compound & symmetry & case & observed & theory & remark & E_surf [J/m^2] \\
\hline
rutile TiO₂ & P4₂/mnm, tetragonal & (100)-oriented surface, 6.9 Å film & TiO2 (rutile, P42/mnm): mean surface energy = 2.2 J/m² (calorimetry) & rSCAN & doubtful: it includes the strain energy of another functional's geometry & 1.07 \\